DFT results

r2SCAN+rVV10 on rescaled r2SCAN geometries run on tantalum nitride Ta5N6 (space group P63/mcm, no. 193), interstitial F (F_i), lowest-energy site, F coordinated by 6 N and 2 Ta, relative to gas-phase F2 (remark: not checked against measurements; the real crystal is probably full of vacancies, unlike this ideal one) finished: dissolution energy neglecting zero-point vibrations = -0.43 eV, dissolution energy with r2SCAN zero-point correction = -0.39 eV
r2SCAN+rVV10 on rescaled r2SCAN geometries run on titanium aluminum nitride TiAlN2 (space group I41/amd, no. 141), interstitial Ar (Ar_i), most stable site, Ar takes a site of N and pushes that atom out, Ar next to 3 Al and 5 N and 3 Ti, host N displaced off the lattice sites, Ar taken from Ar gas (remark: not checked against measurements; the small cell strains the interstitial, raising its energy) finished: dissolution energy neglecting zero-point vibrations = 14.15 eV, dissolution energy with r2SCAN zero-point correction = 14.20 eV
RPBE on r2SCAN geometries run on RuAl (space group Pm-3m), V on Ru's site (remark: not checked against measurements) finished: V impurity formation energy, referenced to bulk V and bulk Ru = 0.68 eV
HSE06 on r2SCAN geometries run on Sn_i in Si-rich a-SiN:H with 13 at.% H, charge state +4, EF at midgap, averaged over the lowest-energy site of each cell (remark: not checked against measurements; the glass is a bond-switching model) finished: dissolution energy with respect to a free Sn atom = 3.95 eV
RPBE on r2SCAN geometries run on tungsten nitride WN (space group Pm-3m, no. 221), Rh substitutional on N (RhN), rich limits from the elemental reference phases or the onset of spontaneous vacancy formation, neglecting secondary compound phases (remark: not checked against measurements) finished: Rh impurity formation energy in the W-rich limit, referenced to bulk Rh = 2.73 eV, Rh impurity formation energy in the N-rich limit, referenced to bulk Rh = 3.21 eV
optB86b-vdW on r2SCAN geometries run on tantalum nitride Ta4N5 (space group I4/m, no. 87), Pt substitutional on Ta (PtTa) (remark: not checked against measurements) finished: Pt impurity formation energy, referenced to bulk Pt and bulk Ta = 5.54 eV
r2SCAN on r2SCAN+rVV10 geometries run on BSG (Si30B8O72, B:Si = 4:15), one NH3 molecule, lowest-energy site in one cell, centered 2.13 Å from the nearest atom of the pristine glass, shortest contact N–B 1.64 Å (remark: not checked against measurements; the glass is a bond-switching model) finished: incorporation energy relative to the isolated gas species (negative if bound) = -0.82 eV
PBEsol on r2SCAN geometries run on molybdenum carbide Mo2C (space group Pbcn, no. 60), Cd substitutional on C (CdC) (remark: not checked against measurements) finished: heat of solution of cadmium (references: bulk Cd, diamond-phase carbon) = 7.98 eV
optB86b-vdW on r2SCAN geometries run on palladium silicide Pd2Si (space group P-62m, no. 189), Cd substitutional on Pd (CdPd), lowest of the nonequivalent sites, elemental-reference or zero-vacancy-energy bounds for the rich limits, equilibrium with other compounds disregarded (remark: not checked against measurements) finished: Cd impurity formation energy in the Pd-rich limit, referenced to bulk Cd = 1.05 eV, Cd impurity formation energy in the Si-rich limit, referenced to bulk Cd = 0.04 eV
r2SCAN run on single added Ir atom in borophosphosilicate glass of composition B:P:Si = 3:2:14, charge state +3, EF at midgap, averaged over the lowest-energy site of each cell (remark: not checked against measurements; the glass is a bond-switching model) finished: solution energy with bulk iridium as the reference state = 10.37 eV, dissolution energy with respect to a free Ir atom = 3.27 eV
PBEsol on r2SCAN geometries run on CuAl2 (space group I4/mcm), Y on Cu's site, rich limits set by the pure elements or spontaneous vacancies, ignoring other compounds (remark: not checked against measurements) finished: Y impurity formation energy in the Cu-rich limit, referenced to bulk Y = 2.41 eV, Y impurity formation energy in the Al-rich limit, referenced to bulk Y = 1.88 eV
r2SCAN+rVV10 on r2SCAN geometries run on single interstitial Y atom in a-Si3N4, charge state +3, EF at midgap, averaged over the lowest-energy site of each cell (remark: not checked against measurements; a learned potential made the glass; the guest binds to a flaw of the glass in some cells; the glass settled further in some cells) finished: solution energy with bulk yttrium as the reference state = -0.48 eV
optB86b-vdW on r2SCAN geometries run on VN (space group P-6m2), Li on V's site, rich limits set by the pure elements or spontaneous vacancies, ignoring other compounds (remark: not checked against measurements) finished: Li impurity formation energy in the V-rich limit, referenced to bulk Li = 3.00 eV, Li impurity formation energy in the N-rich limit, referenced to bulk Li = 0.27 eV
DD-PBE0 on r2SCAN geometries run on an extra Hf atom in hydrogenated amorphous silicon nitride (SiN:H) with 20% H, charge +3, Fermi level at mid-gap, mean over cells' lowest sites (remark: not checked against measurements; the glass is a bond-switching model; the guest binds to a flaw of the glass in some cells) finished: dissolution energy with respect to a free Hf atom = -3.80 eV
r2SCAN run on nickel silicide NiSi (space group Pnma, no. 62), Bi substitutional on Si (BiSi), rich limits from the elemental reference phases or the onset of spontaneous vacancy formation, neglecting secondary compound phases (remark: not checked against measurements) finished: Bi impurity formation energy in the Ni-rich limit, referenced to bulk Bi = 2.04 eV, Bi impurity formation energy in the Si-rich limit, referenced to bulk Bi = 2.99 eV
optB86b-vdW on r2SCAN geometries run on molybdenum silicide Mo3Si (space group Pm-3n, no. 223), interstitial Cr (Cr_i) (remark: not checked against measurements) finished: E_sol(Cr) vs. bulk Cr = 5.57 eV
optB86b-vdW on r2SCAN geometries run on tantalum nitride TaN (space group P-6m2, no. 187), Be substitutional on Ta (BeTa) (remark: not checked against measurements) finished: Be impurity formation energy, referenced to bulk Be and bulk Ta = 3.43 eV
PBEsol on rescaled r2SCAN geometries run on titanium aluminum nitride Ti2AlN (space group P63/mmc, no. 194), V_Ti–C complex, C adjacent to 3 Al and 3 Ti, including the cost of creating the vacancy, CH4 as C source with H2 as by-product, elemental reservoir for the removed Ti (remark: not checked against measurements; a site further from the vacancy may bind it more) finished: dissolution energy neglecting zero-point vibrations = 6.23 eV, dissolution energy with r2SCAN zero-point correction = 5.67 eV
PBEsol on r2SCAN geometries run on an extra Rb atom in porous organosilicate glass (SiCOH) with two methyl groups to three Si, charge +1, Fermi level at mid-gap, mean over cells' lowest sites (remark: not checked against measurements; the glass is a bond-switching model) finished: solution energy with bulk rubidium as the reference state = -1.63 eV, dissolution energy with respect to a free Rb atom = -2.47 eV
RPBE on r2SCAN geometries run on intermetallic Ru2Al3 (space group I4/mmm, no. 139), Ta substitutional on Ru (TaRu) (remark: not checked against measurements) finished: Ta impurity formation energy, referenced to bulk Ta and bulk Ru = 1.70 eV
HSE06 on r2SCAN geometries run on single interstitial W atom in a-GeS2, charge state +3, EF at midgap, averaged over the lowest-energy site of each cell (remark: not checked against measurements; a learned potential made the glass; charge or spin leaves the guest in some cells; the guest binds to a flaw of the glass in some cells) finished: dissolution energy with respect to a free W atom = -4.76 eV
r2SCAN+rVV10 on rescaled r2SCAN geometries run on titanium silicide TiSi2 (space group Cmcm, no. 63), V_Ti–Br complex, Br coordinated by 8 Si, vacancy formation energy included, Br from HBr releasing H2, removed Ti referenced to elemental Ti (remark: not checked against measurements) finished: dissolution energy neglecting zero-point vibrations = 7.61 eV, dissolution energy with r2SCAN zero-point correction = 7.61 eV
r2SCAN run on zirconium carbide ZrC (space group Fm-3m, no. 225), Ni substitutional on Zr (NiZr) (remark: not checked against measurements) finished: Ni impurity formation energy, referenced to bulk Ni and bulk Zr = 6.21 eV
DD-PBE0 on r2SCAN geometries run on interstitial Y in fluorinated silica glass (SiOF) containing 7% F, q = 0, ensemble mean over amorphous models, lowest-energy site in each (remark: not checked against measurements; the glass is a bond-switching model; charge or spin leaves the guest in some cells) finished: dissolution energy with respect to a free Y atom = -2.89 eV